Calculated properties

Compound & Space group & Functional & Remark & Result \\
\hline
RbUMoO6 & Imma & r2SCAN+U & - & first-neighbor distance r(Mo–O) 1.90 Å; first-neighbor distance r(U–O) 2.06 Å; first-neighbor distance r(Rb–O) 3.24 Å \\
SrCa$_2$Mg & P4/mmm & DFT (r2SCAN) & - & product of resistivity and electron mean free path along the least favourable axis 16.0 ×10⁻¹⁶ Ω m² \\
TiCrIrAl & F$\bar{4}$3m & DFT (r2SCAN) & - & reflectance at a wavelength of 450 nm 48 %; reflectance at a wavelength of 550 nm 50 %; reflectance at a wavelength of 633 nm 55 %; reflectance at a wavelength of 650 nm 57 % \\
Y$_6$PdSe$_3$S$_2$ & C2/m & DFT (r2SCAN) & - & Drude plasma energy ħΩ_p 2.53 eV; √⟨v_F²⟩ 3.72 ×10⁵ m/s; ρ$_{0λ}$ product 30.3 ×10⁻¹⁶ Ω m²; minimum plasma frequency 1.94 eV; max. plasma freq. 2.91 eV; ρλ product along the best axis 24.3 ×10⁻¹⁶ Ω m² \\
CaMg$_2$S$_3$ & P$\bar{3}$m1 & DFT (r2SCAN) & - & bulk modulus B$_0$ 73 GPa \\
V$_{10}$Ge$_6$B & P$\bar{3}$1m & DFT (r2SCAN) & metallic, and in good metals electrons carry most of the heat & K/G 1.41; P-wave velocity V$_P$ 6.86 km s⁻¹; v$_t$ 4.14 km s⁻¹; average elastic wave velocity v$_m$ 4.57 km s⁻¹; characteristic Debye temperature Θ 577 K; minimum lattice thermal conductivity 1.5 W/m-K \\
WNi$_6$Rh & I4/mmm & DFT (r2SCAN) & - & bulk modulus B$_0$ 238 GPa \\
Sc$_4$ZrCo$_5$ & P4/mmm & DFT (r2SCAN) & - & modulus of elasticity in shear 67.4 GPa; elastic modulus (E) 167 GPa; Poisson coefficient 0.24; ρ 5.98 g/cm³; modulus of hydrostatic compression 107 GPa; universal anisotropy index A^U 0.04 \\
BiTeAt & P3m1 & hybrid DFT (HSE06) & - & calculated electronic band gap 1.5 eV \\
CsK$_2$O & P$\bar{1}$ & r2SCAN+rVV10 & - & EFG V$_{zz}$ (Cs) 11.8 ×10²¹ V/m²; η$_Q$(Cs) 0.33; abs(C$_Q$) for Cs 0.983 MHz; highest-frequency Cs NQR line 0.208 MHz; EFG V$_{zz}$ (O) -0.76 ×10²¹ V/m²; η$_Q$(O) 0.59 \\
NaAgPbCl$_4$ & Imma & r2SCAN shifted to the HSE06 gap+SOC & - & a-axis refractive index at 589 nm 1.94; refractive index along the b axis at 589 nm 1.98; refractive index along the c axis at 589 nm 1.96 \\
Ca$_3$La$_2$Ir$_3$O$_{14}$ & C2/m & DFT (r2SCAN) & - & enthalpy of formation -2.2 eV/atom \\
MgMn$_2$Ga$_2$ & P4/mbm & DFT (r2SCAN) & - & abs(C$_Q$) for Mn 33.7 MHz; highest-frequency Mn NQR line 8.99 MHz; EFG V$_{zz}$ (Ga) 3.26 ×10²¹ V/m²; η$_Q$(Ga) 0.68; abs(C$_Q$) for Ga 13.5 MHz; highest-frequency Ga NQR line 7.23 MHz \\
Sr2CoGaN & P4/mmm & DFT (r2SCAN) & - & calculated electronic band gap 0.0 eV \\
Ba$_2$Ag$_3$SnBi$_4$ & P$\bar{4}$m2 & r2SCAN+rVV10 & - & interband imaginary permittivity ε″ at 0.5 eV 31; interband imaginary permittivity ε″ at 0.75 eV 16; interband imaginary permittivity ε″ at 1 eV 12; interband imaginary permittivity ε″ at 1.25 eV 14; interband imaginary permittivity ε″ at 1.5 eV 16; interband imaginary permittivity ε″ at 2 eV 20 \\
OsOF$_3$ & P2$_1$2$_1$2$_1$ & DFT (r2SCAN) & - & first-neighbor distance r(Os–O) 1.81 Å; first-neighbor distance r(Os–F) 1.86 Å \\